Simulation summary

Formula, Space group, Case, Theory, Remark, Result
TiCu3Al8, C222, -, r2SCAN, -, density of electronic states g(E) within roughly 0.4 eV on either side of the Fermi level 0.372 states/eV per atom
C₅Si₂Ta₂Ti, "P3m1, trigonal", P3m1 atomic arrangement with 10% mixed pairs, PBEsol, -, density of electronic states g(E) within roughly 0.4 eV on either side of the Fermi level 0.270 states/eV per atom; relative energy taking the P3m1 atomic ordering with 20% unlike-species pairs as zero -0.027 meV/atom
As₂MoNi₉, "P4/mmm, tetragonal", -, v2-sregTM, -, density of electronic states g(E) within roughly 0.4 eV on either side of the Fermi level 1.029 states/eV per atom
BaNi₄O₈, "R3̄m, rhombohedral", -, r2SCAN-L, -, density of electronic states g(E) within roughly 0.4 eV on either side of the Fermi level 0.523 states/eV per atom; spin polarization near the Fermi level 48.30 %; max. atomic spin moment m_s 1.304 μ_B
Ta7VC4, Pm, -, r2SCAN, -, density of electronic states g(E) within roughly 0.4 eV on either side of the Fermi level 0.273 states/eV per atom
AuBiPb, "Fddd, orthorhombic", -, PBEsol, -, density of electronic states g(E) within roughly 0.4 eV on either side of the Fermi level 0.425 states/eV per atom
CdInPt₁₀, "Cmmm, orthorhombic", -0.8% (001) biaxial strain, PBEsol, -, density of electronic states g(E) within roughly 0.4 eV on either side of the Fermi level 0.855 states/eV per atom; strain energy 1.510 meV/atom; average in-plane stress (σ_xx + σ_yy)/2 (tensile > 0) -1.811 GPa
Se₃TeVW, "C2/m, monoclinic", -, SOGGA, -, density of electronic states g(E) within roughly 0.4 eV on either side of the Fermi level 0.499 states/eV per atom
W3TaS2Se4Te2, P3m1, P3m1 order with 0% unlike pairs, rev-vdW-DF2, -, density of electronic states g(E) within roughly 0.4 eV on either side of the Fermi level 0.292 states/eV per atom
W6Ni7, R-3m, +1.5% biaxial strain in the (0001) plane, r2SCAN-L, -, density of electronic states g(E) within roughly 0.4 eV on either side of the Fermi level 1.109 states/eV per atom
Fe2Ru9Cu, P4/mmm, +1.5% biaxial strain in the (001) plane, PBEsol, -, density of electronic states g(E) within roughly 0.4 eV on either side of the Fermi level 1.191 states/eV per atom; spin polarization near the Fermi level -3.52 %; max. atomic spin moment m_s 1.223 μ_B; strain energy 7.112 meV/atom; average in-plane stress (σ_xx + σ_yy)/2 (tensile > 0) 6.055 GPa
Hf2V6SiGe3, C2, -, PBEsol, -, density of electronic states g(E) within roughly 0.4 eV on either side of the Fermi level 0.913 states/eV per atom
Bi₂SbTi₃, "Cmcm, orthorhombic", -, r2SCAN, -, density of electronic states g(E) within roughly 0.4 eV on either side of the Fermi level 0.687 states/eV per atom
cubic perovskite BaBiO₃, -, under an applied pressure of 4.5 GPa, r2SCAN, "doubtful: the cells may differ in a second way, such as a distortion that only some of them made, so their differences needn't come from the stated change", density of electronic states g(E) within roughly 0.4 eV on either side of the Fermi level 0.130 states/eV per atom
Co₂MgMn, "R3̄m, rhombohedral", at the lattice parameters of MgMnRh₂, HSEsol, -, density of electronic states g(E) within roughly 0.4 eV on either side of the Fermi level 0.351 states/eV per atom; spin polarization near the Fermi level -22.16 %; max. atomic spin moment m_s 4.298 μ_B
C₇Ge₈Si, "P3m1, trigonal", -, MS1, -, density of electronic states g(E) within roughly 0.4 eV on either side of the Fermi level 0.199 states/eV per atom
Ba5Ga5Sn, P-6m2, "+2.4% biaxial strain in the (0001) plane, other dimensions held", r2SCAN, -, density of electronic states g(E) within roughly 0.4 eV on either side of the Fermi level 0.355 states/eV per atom; strain energy 8.312 meV/atom; average in-plane stress (σ_xx + σ_yy)/2 (tensile > 0) 1.612 GPa
Ni₄PtSi₆W, "P4mm, tetragonal", -, PBEsol, -, density of electronic states g(E) within roughly 0.4 eV on either side of the Fermi level 0.329 states/eV per atom
AlAs₅In₅N, "Cm, monoclinic", -, TM, -, density of electronic states g(E) within roughly 0.4 eV on either side of the Fermi level 0.125 states/eV per atom
Co₃Ni₂Pt, "I4₁/amd, tetragonal", +2.4% (001) biaxial strain, r2SCAN, -, density of electronic states g(E) within roughly 0.4 eV on either side of the Fermi level 0.809 states/eV per atom; spin polarization near the Fermi level -68.63 %; max. atomic spin moment m_s 2.004 μ_B
TiMo2SnS8, P2/m, at 4 GPa, r2SCAN-L, -, density of electronic states g(E) within roughly 0.4 eV on either side of the Fermi level 0.348 states/eV per atom
RaIrPtO6, P312, -, GAM, -, density of electronic states g(E) within roughly 0.4 eV on either side of the Fermi level 0.357 states/eV per atom; spin polarization near the Fermi level -11.70 %; max. atomic spin moment m_s 1.255 μ_B
Co₈MnW₃, "P4̄m2, tetragonal", -, r2SCAN, -, density of electronic states g(E) within roughly 0.4 eV on either side of the Fermi level 0.957 states/eV per atom; spin polarization near the Fermi level -39.81 %; max. atomic spin moment m_s 3.638 μ_B
ordered SnSe₁.₅Te₀.₅, "P6̄m2, hexagonal", -, HSE06, -, density of electronic states g(E) within roughly 0.4 eV on either side of the Fermi level 0.358 states/eV per atom